Computed values

With r²SCAN with semicore states, we obtain for an O atom (bonded to 3 In and 1 Zn at 2.08 to 2.16 Å) in InGaZnO4 in the amorphous phase (non-defective cell, melt-quench realization 3) (remark: such values missed their lab check; a learned potential made the glass) a ¹⁷O quadrupole coupling C_Q (eQV_zz/h) of 1.16 MHz.